Crystal; Space group; Case; Theory; Remark; Result
MnNiAs; #62; -; PBEsol+DMFT at 600 K with a fixed double counting; -; smaller of the magnetic-ion shares of the valence and conduction band edge states in DMFT, taken as 0 when no gap exists or a wide band sets it 0.00 %
Mg3In5; #139; -; r2SCAN; -; average volume per atom 23.5 Å³/atom
TmMnSi; #62; -; r2SCAN; -; "G 62 GPa; Young's modulus (Y) 151 GPa"
α-gadolinium molybdate; -; -; r²SCAN+U; -; B0 74 GPa
Heusler Rh2MnSn; -; (110) slab; PET-MAD, on structures that it relaxed and DFT didn't; on (110); energy barrier for dissociating gaseous H2 on the surface from a machine learning force field (MLFF), with structures optimised by the same model 0.00 eV
gudmundite (FeSbS); -; -; r2SCAN; -; B0 128 GPa
ZrNb2C3; #71; -; r²SCAN+DMFT at 600 K with a fixed double counting; -; smaller of the magnetic-ion shares of the valence and conduction band edge states in DMFT, taken as 0 when no gap exists or a wide band sets it 0.00 %
HfNb2H4; I41/a; -; the RPA on formation and cohesion (on r²SCAN's orbitals); -; "cohesive energy E_coh from ACFDT-RPA 4.46 eV atom⁻¹; ΔEf^RPA -0.24 eV atom⁻¹"